Simulation summary

compound  symmetry  system  method  remark  energy of the highest saddle above the substitutional guest [eV]
Ta  P4_2/mnm, no. 136  diffusion of interstitial iridium  RPBE on r2SCAN geometries  the same calculation in r2SCAN missed its lab check  4.27
W  Pm-3n  Ir migration by the interstitial mechanism  RPBE on r2SCAN geometries  the same calculation in r2SCAN missed its lab check  7.51